DFT results

According to r2SCAN meta-GGA, Ta2WH3 (space group Cccm, No. 66) has a ΔHf of 0.00 eV per atom.

According to r2SCAN meta-GGA, NdOs2B2 (space group Fddd, No. 70) has an average volume per atom of 15.1 Å3/atom.

At the optB86b-vdW level, Zr2TeSe (space group P-6m2) shows a net magnetization of 0.00 μB per atom.

According to r2SCAN meta-GGA, CaHgGe (space group P63/mmc, No. 194) has a flat-surface absorptance averaged over the solar spectrum of 44 %, a plasmonic quality factor −ε1/ε2 at 633 nm of 0.00, a power reflection coefficient at 633 nm of 54 % and a visible light transmittance of a film 10 nm thick of 16 %.